DFT results

* In$_{2}$SeS (space group P3m1, no. 156), two-dimensional (2D) nanosheet, 3L: DFT (LDA) (remark: doubtful) ionization potential 5.98 eV
* NaCuO2 (space group C2/m), (010) surface, 8.3 Å film: DFT (PBE) ionization potential 4.14 eV
* (100)-oriented LaSi$_{2}$NbO$_{8}$ surface (space group I-4m2, no. 119), film thickness 3.4 Å: DFT (PBE) ionization potential 6.68 eV
* (0001)-oriented hexagonal diamond Si surface, H-capped slab of thickness 9.5 Å: DFT (PBE) ionization potential 4.64 eV
* (0001)-oriented rhombohedral In$_{2}$O$_{3}$ surface, film thickness 4.9 Å: DFT (PBE) ionization potential 5.62 eV; vs lab value: In2O3 (Ia-3): ionisation energy = 8.15 eV
* (110)-oriented cubic CdSe surface (space group F-43m, no. 216), film thickness 6.5 Å: HSE06@PBE ionization potential 6.19 eV; vs lab value: CdSe (phase not stated): ionisation energy = 6.62 eV (single crystal, (110) face, 1x1 surface)
* beta-InSe, two-dimensional (2D) nanosheet, 1-layer: HSE06+D3(BJ)-ATM ionization potential 6.55 eV
* stishovite (SiO$_{2}$) (space group P4$_{2}$/mnm, no. 136), (110) facet, film thickness 6.0 Å: DFT (PBE) ionization potential 8.11 eV; vs lab value: SiO2 (amorphous): ionisation energy = 9.4 eV
* CrCdSTe (space group P3m1), (11-20) surface, 7.6 Å film: DFT (PBE) ionization potential 4.60 eV
* BiNbS2Se2 (space group Pm), sheet, 3 layers: hybrid DFT (HSE06) (remark: doubtful) ionization potential 5.62 eV
* (100)-oriented Pb$_{3}$Sn$_{2}$SeTe$_{4}$ surface (space group I4mm, no. 107), film thickness 6.7 Å: DFT (r2SCAN) ionization potential 4.29 eV
* (010)-oriented Pt$_{2}$S$_{2}$SeTe surface (space group Cm, no. 8), film thickness 3.8 Å: DFT (r2SCAN) ionization potential 4.91 eV
* In$_{2}$TeSe (space group R3m, no. 160), two-dimensional (2D) nanosheet, 3L: PBEsol+D3 (remark: doubtful) ionization potential 4.89 eV
* ZrSn2Se3S3, sheet: rSCAN (remark: doubtful) ionization potential 6.58 eV
* MgO (space group Fm-3m), (001) surface, 12.6 Å film: PBE+D3 ionization potential 5.10 eV; vs lab value: MgO (Fm-3m): ionisation energy = 9.1 eV (UPS)
* Ga$_{2}$TeSe (space group R3m, no. 160), two-dimensional (2D) nanosheet, 4L: PBE+D3 (remark: doubtful) ionization potential 5.39 eV